{"compound": "LiAg3ZrSe4", "space_group": "P-43m", "method": "DFT-r2SCAN", "calculated smallest direct gap [eV]": 1.974}
{"compound": "Ni2AuSn", "space_group": "I4/mmm", "method": "DFT (LDA)", "density of states within about 0.4 eV of the Fermi level [states/eV per atom]": 0.538}
{"compound": "CoBiTe", "space_group": "Pmn21", "method": "BEEF-vdW", "density of states within about 0.2 eV of the Fermi level [states/eV per atom]": 0.493}
{"compound": "Sc2CuZn3", "space_group": "R-3m", "method": "DFT-r2SCAN", "resistivity from phonons at 300 K (in the basal plane) [μΩ cm]": 26.06, "resistivity from phonons at 300 K (along c) [μΩ cm]": 26.76, "electron-phonon coupling constant λ": 0.379, "electrons' mean free path at 300 K [nm]": 5.435}
{"compound": "Hg3Se2Te", "space_group": "P3m1", "method": "DFT-r2SCAN", "formation energy [eV per atom]": -0.22}
{"compound": "Y2PTe", "space_group": "R-3m", "method": "SCAN", "formation energy [eV per atom]": -1.77}
{"compound": "In2Al2N3As", "space_group": "P-4m2", "method": "DFT-PBEsol", "volume [Å³ per atom]": 15.2}
{"compound": "Y3Ge2", "space_group": "R-3m", "method": "rVV10", "lowest optical phonon at the zone centre (negative if imaginary) [cm⁻¹]": 66.21}
{"compound": "CdZn2S2Se", "space_group": "C222", "system": "biaxial ε_∥ = +1.5%, (001) plane", "method": "DFT-r2SCAN", "remark": "without LO-TO splitting", "highest zone-center phonon [cm⁻¹]": 310}
{"compound": "chalcopyrite ZnGeSb2", "space_group": "I-42d", "system": "+3% biaxial strain in the (001) plane, other dimensions held", "method": "DFT (LDA)", "energy relative to the unstrained cell [meV/atom]": 17.84, "mean in-plane stress, positive in tension [GPa]": 3.278}
{"compound": "Ti2SSe2Te", "space_group": "P3m1", "method": "vdW-DF-cx", "density of states within about 0.2 eV of the Fermi level [states/eV per atom]": 0.352}
{"compound": "Rb2MgCl2Br2", "space_group": "I4/mmm", "method": "DFT-r2SCAN", "electron effective mass [electron masses]": 0.38}
{"compound": "TiNb6In", "space_group": "Pm-3", "method": "SOGGA11", "lowest optical phonon at the zone centre (negative if imaginary) [cm⁻¹]": 77.49}
{"compound": "Ta4P4TeSe3", "space_group": "C2", "method": "DFT-HSE06", "calculated band gap [eV]": 0.00}
{"compound": "TiZr2Ru", "space_group": "I4/mmm", "method": "DFT-r2SCAN", "density of states within about 0.2 eV of the Fermi level [states/eV per atom]": 0.963}
{"compound": "TaNi2Si2", "space_group": "I4/mmm", "system": "pressurized to 10 GPa", "method": "DFT-PBEsol", "remark": "without LO-TO splitting", "highest zone-center phonon [cm⁻¹]": 602}